According to RPBE//r2SCAN+rVV10, the reaction O-SiH2(NHtBu)* + H2O + H2O → O-SiH2(OH)* + tBuNH2 + H2O (co-reactant's ligand exchange; following O-H* + SiH2(NHtBu)2 → O-SiH2(NHtBu)* + tBuNH2; the grafted Si is bonded to one O of the surface) on α-cristobalite SiO₂(101) surface with a single-silanol density of 4.9 nm⁻² (1.63 nm² slab cell) (remark: not checked against measurements) has a coadsorption energy of the two molecules prior to reaction (negative when bound) of -0.59 eV, an E_rxn (separated products vs. separated reactants) of -0.59 eV, an E(separated products, best site found) − E(separated reactants) of -0.69 eV, a ΔE_rxn from the separated reactants to the adsorbed products, prior to desorption of -0.59 eV and an energy change on desorption of both gaseous reaction products of 0.00 eV.